DFT results

| Crystal | System | Theory | Remark | IR intensity per cell from the dynamic dipole normal to the surface [km/mol] |
|---|---|---|---|---|
| α-cristobalite SiO2(101) with a single-silanol density of 4.9 nm⁻² | band of the O-H stretch of hydrogen-bonded OH bonded to Si (one mode per cell) at the reacting site after the step O-HfBr3* + NH3 → O-HfBr2(NH2)* + HBr (earlier: HfBr4 binds at O-H and loses Br as HBr), 1.6 nm² cell | GGA-PBEsol | not checked against measurements; another conformer than in r2SCAN+rVV10; the product may have lower forms | 420 |